DFT results

According to r2SCAN+U, CrAs2O7 (C2/c) has a mass density of 5.62 g/cm3 and an electronic DOS g(E_F) of 0.09 per eV per atom.

According to PBE+U, NiF3 (R-3) has a mass density of 4.10 g/cm3.

According to DFT-r2SCAN, orthorhombic Ta2W4GeB (Pmmm) has a mass density of 16.36 g/cm3, an energy above the lowest-energy combination of other phases of 485 meV atom⁻¹, an E_coh of 7.06 eV atom⁻¹ and an electronic DOS g(E_F) of 0.27 per eV per atom.

According to DFT-r2SCAN, trigonal LiTa2S4 (P-3m1) has a mass density of 6.67 g/cm3, an energy above the lowest-energy combination of other phases of 22 meV atom⁻¹, an E_coh of 5.54 eV atom⁻¹ and an electronic DOS g(E_F) of 0.33 per eV per atom.